First-principles data

r2SCAN on HSE06 geometries gives the Ru_Ge defect in diamond-cubic germanium (Fd-3m) (at the measured lattice, charge -1, spin 1/2, about C3v symmetry, nucleus: Ge with 4 Ge at 2.45 Å, 4.08 Å from the atom with the most spin, mean of 3 alike) (remark: sensitive to the k-mesh; rough, as it's sensitive to the k-mesh; the isotropic part lacks core polarization) an isotropic ⁷³Ge hyperfine constant of -43.4 MHz and an anisotropic ⁷³Ge hyperfine coupling constant b (A∥ = a + 2b) of -1.36 MHz.